Simulation summary

Pb$_{2}$SnSiO$_{6}$ in R$\bar{3}$, #148; SevenNet-0 (machine-learned potential); formation energy per atom -1.64 eV per atom
SnGe3Si2N8 in Pm, C substituting for N (site 1 of 8), 6.25% C; PBE; net spin magnetisation per cell 1 Bohr magnetons; largest on-site spin moment 0.362 Bohr magnetons
InGaAsSb (11$\bar{2}$0) in P3m1, #156, 8.6 Å thick film; PBEsol; ionisation energy 4.90 eV
In$_{5}$P$_{3}$As$_{2}$ (100) in I$\bar{4}$m2, #119, 4.2 Å thick film; PBEsol; EA 3.64 eV
InTe (001) in Fm$\bar{3}$m, #225, 12.3 Å thick film; PBE (remark: doubtful: it includes the strain energy of another functional's geometry); surface energy γ 0.09 J/m²
Ga$_{5}$P$_{2}$As$_{2}$Sb in I$\bar{4}$m2, #119; PET-OMat-S (machine-learned potential); formation energy per atom -0.30 eV per atom
Ti3Sn in Pm-3m, (111) surface, 9.6 Å film; PET-OMAD-S (machine-learned potential); surface energy γ 1.52 J/m²
SnGeO$_{4}$ in P2$_{1}$/c, #14; HSE06@PBE; theoretical energy band gap 2.53 eV